Calculated properties

Ba1 Ca4 P2 Sb2 Sr1 in I4mm, no. 107
functional: r2SCAN meta-GGA
remark: doubtful: two programs disagree under PBEsol
hole mass (harmonic mean over directions): 2.397 m_e

As2 K3 Na2 Rb1 in P3m1, no. 156
functional: r²SCAN+rVV10
hole mass (harmonic mean over directions): 0.934 m_e

FrInO2 in I-42d
functional: DFT (PBEsol)
hole mass (harmonic mean over directions): 2.911 m_e
shear modulus (Hill average): 16.81 GPa
Young's modulus (Hill average): 45.25 GPa
elastic constant C11: 100.7 GPa
elastic constant C12: 36.19 GPa

Hf2Pt2AlBi in I-42d
functional: r2SCAN meta-GGA
hole mass (harmonic mean over directions): 0.475 m_e

La1 O9 Sc3 Y2 in Cm, no. 8
functional: r2SCAN meta-GGA
remark: doubtful
hole mass (harmonic mean over directions): 5.458 m_e

Cs3 H4 K1 S2 Se2 in P1, no. 1
functional: PBEsol+SOC
hole mass (harmonic mean over directions): 0.939 m_e

Ba2 Hf1 Se4 in I4/mmm, no. 139
functional: DFT (PBEsol)
hole mass (harmonic mean over directions): 0.707 m_e
shear modulus (Hill average): 25.63 GPa
Young's modulus (Hill average): 66.27 GPa
elastic constant C11: 112.8 GPa
elastic constant C12: 21.31 GPa

Ba7 O16 Pb1 Si4 in Pm, no. 6
functional: r2SCAN meta-GGA
remark: doubtful
hole mass (harmonic mean over directions): 5.060 m_e